DFT results

r2SCAN meta-GGA gives Fe3Ti2Ge2 (R3m, #160) a near-Fermi-level density of states (DOS, window half-width ≈ 0.4 eV) of 0.573 states/eV per atom, a spin polarization near the Fermi level of -39.87 % and a largest on-site spin moment of 1.628 Bohr magnetons.

HSE06 hybrid DFT gives a neutral La vacancy defect (15-fold site) in AlLa2Si (Pmc2_1, #26) (32-atom supercell) a near-Fermi-level density of states (DOS, window half-width ≈ 0.4 eV) of 0.678 states/eV per atom.

AM05 predicts that In2Cu7FeMg2 (Pm, #6) (far configuration) has a near-Fermi-level density of states (DOS, window half-width ≈ 0.4 eV) of 0.595 states/eV per atom, a spin polarization near the Fermi level of -29.03 %, a total magnetic moment per cell of 5.032 Bohr magnetons and a largest on-site spin moment of 2.509 Bohr magnetons.

HSE06 hybrid DFT predicts that a neutral Ba vacancy defect (site 2 of 2) in SnFe2Ba3O9 (P4/mmm, #123) (30-atom supercell) has a near-Fermi-level density of states (DOS, window half-width ≈ 0.4 eV) of 0.173 states/eV per atom, a spin polarization near the Fermi level of 1.59 %, a total magnetic moment per cell of 16.02 Bohr magnetons and a largest on-site spin moment of 3.568 Bohr magnetons.

rVV10 gives titanium tritelluride (P2_1/m, #11) a near-Fermi-level density of states (DOS, window half-width ≈ 0.4 eV) of 0.417 states/eV per atom.

HSE06 hybrid DFT gives an Ir-on-Rh substitution in InPdRhY (F-43m, #216) (1 out of 8) a near-Fermi-level density of states (DOS, window half-width ≈ 0.4 eV) of 0.511 states/eV per atom.

rev-vdW-DF2 predicts that NbTa5Ti2 (I4/mmm, #139) has a near-Fermi-level density of states (DOS, window half-width ≈ 0.4 eV) of 1.516 states/eV per atom.

HISS gives La2Ni3PtSi2Ge2 (I212121) a near-Fermi-level density of states (DOS, window half-width ≈ 0.4 eV) of 0.397 states/eV per atom and a formation energy referenced to the P-4m2 phases of La2Ni3PtGe4 and La2Ni3PtSi4 of 2.573 meV/atom.